BaHf6Ta2Sb4S24 [P1]
functional: r2SCAN
ΔHf: -1.28 eV per atom

zinc-blende yttrium(III) nitride
functional: r2SCAN
ΔHf: -1.67 eV per atom
lab value: YN (fcc, Fm-3m): formation enthalpy -71.5 kcal/mol (298 K)

PbCdTeO6 [P-31c]
functional: r2SCAN
ΔHf: -1.11 eV per atom

Na6LiScAl2Sn2O12 [C2/m]
functional: r2SCAN
ΔHf: -2.39 eV per atom

Hf2TiO6 [Cc]
functional: r2SCAN
ΔHf: -3.60 eV per atom

YPt2Cu7Au3 [Imm2]
functional: r2SCAN
ΔHf: -0.29 eV per atom

BaHgO2 [P6322]
functional: r2SCAN+rVV10
ΔHf: -1.77 eV per atom

Mg5Ni2ZnSb2Te4 [R3m]
functional: r2SCAN
ΔHf: -0.68 eV per atom